DFT results

formula  symmetry  method  remark  result
CrCo7  P-6m2  DFT (r2SCAN)  doubtful  density of states within about 0.4 eV of the Fermi level 0.787 states/eV per atom; spin polarisation near the Fermi level -62.72 %; largest spin moment on one atom 2.987 μB
orthorhombic Au2 Ca1 Si2  Fmmm  DFT (LDA)  -  density of states within about 0.4 eV of the Fermi level 0.282 states/eV per atom